Formula  Symmetry  System  Theory  Remark  Result
isolated neutral Os–Os atom pair  -  energetically lowest electronic state obtained  scalar-relativistic r2SCAN  -  highest occupied orbital energy (1 Å apart) -4.32 eV; highest occupied orbital energy (1.1 Å apart) -4.46 eV; highest occupied orbital energy (1.2 Å apart) -4.17 eV; highest occupied orbital energy (1.3 Å apart) -3.05 eV; highest occupied orbital energy (1.4 Å apart) -3.24 eV; highest occupied orbital energy (1.5 Å apart) -3.40 eV
freestanding (101)-oriented HfO2 thin film 8 cation layers thick, cut from the ferroelectric orthorhombic Pca2_1 phase  -  clean slab at +3% equibiaxial strain, polar axis along [001]  r2SCAN+rVV10  not checked against measurements; it may have no barrier to the lower form; only metastable  mean cation Bader charge in cation layer 7 (counted from the polarization's positive face) 2.62 e; mean cation Bader charge in cation layer 8 (counted from the polarization's positive face) 2.57 e
chlorine-assisted abstraction Si2H6* + Cl* → SiH3SiH2* + HCl* on Rh(111) precovered with 6.0 Cl per nm²  -  supercell area of 1.01 nm²  optB88-vdW//rev-vdW-DF2  not checked against measurements; it may split as it lands; a bond is so stretched that an adsorbate may be little more than its pieces; an adsorbed state may be short-lived  reaction energy (each species adsorbed separately) -2.00 eV
a-InGaZnO (In:Ga:Zn = 1:1:2)  -  O atom (neighbours Ga at 1.81 Å (which has 4 O), Zn at 1.95 Å (4 O), In at 2.06 Å (4 O); 2.77 Å from the defect) at an O vacancy holding one H (charge 0; as H on metal; the missing O was bonded to 2 Ga and 1 Zn; nearest metals In at 1.9 Å, Zn at 2.2 Å, Ga at 2.7 Å, In at 3.0 Å and Ga at 3.1 Å)  HSE06 on r2SCAN geometries  not checked against measurements; a learned potential made the glass; it may ionize in a larger cell; this form is never the stable one in HSE06  isotropic ¹⁷O hyperfine coupling -70.4 MHz; principal ¹⁷O hyperfine value (smallest in size) -56.1 MHz; principal ¹⁷O hyperfine value (middle in size) -56.4 MHz; principal ¹⁷O hyperfine value (largest in size) -98.8 MHz
Ge–O bond breaking by HCl(aq) in the oxide of SiGe modeled as a Ge(OH)3-OSi(OH)3 cluster  -  associative reaction path, 1 M etchant as a preformed complex, 3 added explicit waters  PBE0-D3(BJ)/SMD//B3LYP-D4  this method missed its lab check; the change with temperature is unreliable  log10 of the Eyring rate per bond in s⁻¹ (80 °C, 1 mol/L of preassociated etchant) 7.3
Al3Zr  I4/mmm  Ni on Al's site, the 4d Al site, D023 structure  LAK + defect scattering theory  not checked against measurements  residual resistivity in the dilute limit (averaged over directions) 18.8 μΩ cm per at.%
zinc-blende GaP  F-43m  Mo on Ga's site, charge -1, no free-carrier scattering, 1e20 defects/cm³  PBEsol (partly with r2SCAN force constants) + T-matrix and Boltzmann transport  the same calculation in r2SCAN missed its lab check on dopants that give free carriers; the defect's scattering is probably a little low; from a small supercell, whose images affect the defect strongly  reduction of the lattice thermal conductivity at 300 K 32 %; added thermal resistivity at 300 K 4.8 m K/kW
gas-phase ligand exchange Cu(hfac)(vtms) + AlH3 → CuH(vtms) + AlH2(hfac)  -  hfac: hexafluoroacetylacetonate, vtms: vinyltrimethylsilane, SiC5H12  transition-state theory with Eckart tunneling on PW6B95-D3(BJ)//ωB97X-D3(BJ)  not checked against measurements; in ωB97M-V at 300 °C it's limited by collisions, so only an upper bound; overstated, as the saddle lies below the reactants  log10 of the rate constant in cm³ molecule⁻¹ s⁻¹ (100 °C, high-pressure limit) -9.4; log10 of the rate constant in cm³ molecule⁻¹ s⁻¹ (200 °C, high-pressure limit) -9.3; log10 of the rate constant in cm³ molecule⁻¹ s⁻¹ (300 °C, high-pressure limit) -9.3; log10 of the rate constant in cm³ molecule⁻¹ s⁻¹ (400 °C, high-pressure limit) -9.2
polar orthorhombic (Pca21) ZrO2 with Ti on 6.25% of the cation sites  -  (001) film at -3% biaxial strain, one quasi-random Zr30Ti2O64 cell  DFT (r2SCAN)  not checked against measurements  mean static permittivity (at fixed strain) 25.1; static permittivity normal to the film (at fixed strain) 28.2; mean optical permittivity 5.18; static permittivity along the long axis a (at fixed strain) 21.5; static permittivity along b (at fixed strain) 25.7; static permittivity along the polar axis c (at fixed strain) 28.2
HZO  Pc  F dopant on an O site next to a C dopant on an O site, ordered phase of the alloy, minimum-energy defect configuration at each q  hybrid DFT (HSE06)  the supercell may bias an open shell's anisotropy; not checked against measurements  change in formation energy at a hydrostatic volume change of -1.5% (charge -2, Fermi level at the valence band top) 212 meV; change in formation energy at a hydrostatic volume change of +1.5% (charge -2, Fermi level at the valence band top) -193 meV; change in formation energy at -2% biaxial strain in the (001) plane (charge -2, Fermi level at the valence band top) 243 meV; change in formation energy at +2% biaxial strain in the (001) plane (charge -2, Fermi level at the valence band top) -212 meV; change in formation energy at -1% strain under uniaxial stress along [100] (charge -2, Fermi level at the valence band top) -28 meV; change in formation energy at +1% strain under uniaxial stress along [100] (charge -2, Fermi level at the valence band top) 30 meV
monolayer MoS2 capped with amorphous SiO2  -  S atom (bonded to 3 Mo at 2.39 Å; 2.8 Å from the defect's centre; 1.5 Å into the monolayer MoS2 from the interface) at an O dangling bond (backed by one Si) (charge -1; 0.7 Å into the amorphous SiO2 from the interface) in a stack  HSE06 ΔSCF on HSE06+D3(BJ) geometries  atoms' shifts narrowly missed their lab check; one small model of the interface  core-level S 2p binding-energy shift (relative to the same atom without the defect) -0.62 eV
gas-phase ion-pair formation e⁻ + CH2(SiMe3)2 → (CH3)2SiCH2Si(CH3)3⁺ (rearranged) + CH3⁻ + e⁻  -  parent molecule: bis(trimethylsilyl)methane  PBE0-D3(BJ)//ωB97X-D3(BJ)  not checked against measurements  thermochemical threshold energy at 0 K 9.49 eV
amorphous Si3N4 with 4.3 NH2 and 4.3 NH per nm²  -  HfCl4 adsorbed on a full inhibitor layer of CF3COOH (bound by CF3COOH + NH2* → C2O2F3* + NH3; 3.4 per nm²), less one molecule per cell,, 1.16 nm² cell  ωB97M-V//r2SCAN+rVV10  not checked against measurements; one patch of a glass that a learned potential made; the slab has a lower form  molecular adsorption energy (negative if bound) -1.17 eV
wurtzite AlN with B on 12.5% of the cation sites and Y on 12.5% of the cation sites  -  stress-free, one quasi-random Al36B6Y6N48 cell  DFT (r2SCAN)  -  static permittivity perpendicular to c (at fixed strain) 9.90; static permittivity along c (at fixed strain) 11.22
gaseous TaMe3  -  name: trimethyltantalum  B2GP-PLYP-D3(BJ)//ωB97X-D3(BJ)  not checked against measurements; a ground state's spin is unsure; spin-contaminated  vertical electron affinity -0.06 eV; adiabatic electron affinity 0.20 eV; anion vertical detachment energy 0.45 eV
gas-phase dissociative electron attachment e⁻ + Ni(EtCp)F → Ni(EtCp)⁻ + F  -  -  r2SCAN-D4//ωB97X-D3(BJ)  not checked against measurements; a ground state's spin is unsure  thermochemical threshold energy at 0 K 4.73 eV
H:Si0.5Ge0.5(100)-(2×1) with both atoms of every dimer singly H-terminated  -  C atom (in CF2; bonded to 2 F, and to Si and Ge of the surface) of reacted CF2 (inserted into a surface Ge-Si bond), surface coverage 0.82 nm⁻²  HSE06 ΔSCF on r2SCAN+rVV10 geometries  one random arrangement of the alloy; other products may be lower  core-level C 1s binding energy (from the vacuum level of the adsorbate-free surface, calibrated to one measured line) 292.24 eV
substitutional Ga impurity at a lattice site 4.2 Å beneath the (0001) surface of Ru  -  -  r2SCAN+rVV10 on rescaled rev-vdW-DF2 geometries  the same calculation in rev-vdW-DF2 missed its lab check on pure metals  substitution energy (Ga taken from gaseous GaH3 minus 3/2 H2, Ru returned to solid Ru) -1.66 eV
SiH/Mo(111)  -  supercell area of 1.2 nm²  optB88-vdW//rev-vdW-DF2  -  mean formation energy per adsorbate (13.3 per nm², against SiH4(g) and H2(g)) -1.15 eV; mean formation energy per adsorbate (14.1 per nm², against SiH4(g) and H2(g)) -1.05 eV
formation of [Sn(C3H2O4)(OH)2(H2O)2] from [Sn(OH)4(H2O)2] and C3H4O4 in aqueous solution with release of 2 H2O  -  ligand, in any protonation state: malonate  ωB97M-V/SMD//B3LYP-D4 with no outer waters  not checked against measurements, and ωB97M-V/SMD's mean absolute error on binding constants is 8.1 log units  log10 of the equilibrium constant at 25 °C 5.8; standard Gibbs energy of reaction at 25 °C -32.9 kJ/mol
gas-phase reaction [Mg(acac)2]2 → 2 Mg(acac)2  -  acac: acetylacetonato  r2SCAN-D4//PBE0-D3(BJ)  not checked against measurements  dissociation enthalpy at 298 K 127.2 kJ/mol
boron nitride  F-43m  interstitial N, charge 0, spin 1/2, about D2 symmetry, nucleus: B with 4 N at 1.55 to 1.56 Å, 6.03 Å from the atom with the most spin, mean of 4 alike  PBEsol on HSE06 geometries  -  isotropic ¹¹B hyperfine coupling a 2.32 MHz; axial ¹¹B hyperfine coupling b (A∥ = a + 2b) 0.10 MHz; quadrupole coupling eQVzz/h of ¹¹B 0.07 MHz; net spin on the atom (in its Voronoi cell) 0.001 electrons
the gas-phase reaction B(OtBu)3 + H2O → B(OH)(OtBu)2 + tBuOH  -  -  PBE0-D3(BJ)  not checked against measurements; the barrier from the reactants' complex may be much higher  activation enthalpy at 298 K (one step, from separated reactants) 88.8 kJ/mol; activation entropy at 298 K and 1 bar (one step, from separated reactants) -156 J/(mol K)
an adlayer of atomic Si on Ni(111)  -  0.85 nm² cell  RPBE//rev-vdW-DF2  not checked against measurements  mean formation energy per adsorbate (1.2 per nm², against SiH4(g) and H2(g)) -0.43 eV; mean formation energy per adsorbate (11.8 per nm², against SiH4(g) and H2(g)) -0.67 eV; mean formation energy per adsorbate (13.0 per nm², against SiH4(g) and H2(g)) -0.61 eV; mean formation energy per adsorbate (14.2 per nm², against SiH4(g) and H2(g)) -0.59 eV; mean formation energy per adsorbate (18.9 per nm², against SiH4(g) and H2(g)) -0.25 eV
interstitial B at the Σ3 (112)[1-10] symmetric tilt grain boundary in fluorite CoSi2  -  most favorable segregation site, 1 solute per 1.04 nm²  DFT (r2SCAN)  -  shortest B-Si distance from the solute 2.04 Å; shortest B-Co distance from the solute 2.17 Å; Bader charge of the B solute -1.57 e; Voronoi volume of the B solute 9.1 Å³
WO2F2* on Si-terminated t-WSi2(112)  -  -  rev-vdW-DF2  -  shortest bond from adsorbate W to surface W 2.54 Å; shortest bond from adsorbate W to surface Si 2.70 Å; shortest bond from adsorbate O to surface Si 1.67 Å; W-F bond length within the adsorbate 1.89 Å; longest W-O bond length within the adsorbate 1.96 Å
a-InGaZnO (In:Ga:Zn = 1:2:1)  -  O atom (bonded to 1 In, 2 Ga and 1 Zn; 3.57 Å from the defect) at an O vacancy (charge +2; the missing O was bonded to 3 Ga; nearest metals Ga at 2.0 Å, Ga at 2.1 Å, Ga at 2.2 Å, Zn at 2.7 Å and Zn at 3.1 Å)  DFT (r2SCAN)  such values missed their lab check; a learned potential made the glass; the sign means little, as η is near 1  quadrupole coupling C_Q of ¹⁷O -1.68 MHz; field-gradient asymmetry η 0.93
N vacancy near the interface of Si3N4 on the polar faces of Al0.25Ga0.75N  -  2.3 Å into amorphous Si3N4 from interface 2 (N face, (000-1), of Al0.25Ga0.75N), site bonded to 3 Si  HISS  one site in one model; one charge is only metastable; the defect moves or rebonds away from this site; not converged with the cell's size; the same calculation in HSE06 missed its lab check  transition level above valence band of Al0.25Ga0.75N (-1/-2) 6.19 eV
adsorbed CH2CCH on Si–Ti-terminated C54-TiSi2(131) (lattice constants ordered a < b < c)  -  -  optB88-vdW//rev-vdW-DF2  the same calculation in rev-vdW-DF2 missed its lab check  formation energy (against CH4(g) and H2(g)) 2.46 eV
1,4-di-tert-butyl-1,4-diazabutadiene adsorbed on α-cristobalite SiO2(101) with 4.9 single silanols per nm²  -  undissociated, 0.61 molecules/nm²  rev-vdW-DF2//r2SCAN+rVV10  the same calculation in r2SCAN+rVV10 missed its lab check  adsorption energy (negative if bound) -1.04 eV
V_O near the SiO2/Si0.75Ge0.25(001) interface, Si0.75Ge0.25 strained to Si  -  2.7 Å deep in amorphous SiO2 from interface 1, site coordinated to 2 Si, E_F = 0 measured from the Si0.75Ge0.25 VBM, molecular O2 reference  DFT (r2SCAN)  one site in one model; not converged with the cell's size; not checked against measurements  formation energy (charge +2) 9.52 eV
tetragonal HfO2 (P42/nmc) whose cation sites are 3.12% Gd and 3.12% Sc and whose O sites are 1.56% vacant for charge compensation  -  fully relaxed, single Hf30GdScO63 SQS  r2SCAN+rVV10  this method missed its lab check; the tetragonal cell is distorted, and is tetragonal only on average  mean static permittivity (at fixed strain) 36.7; lowest principal static permittivity (at fixed strain) 19.4; middle principal static permittivity (at fixed strain) 41.1; highest principal static permittivity (at fixed strain) 49.6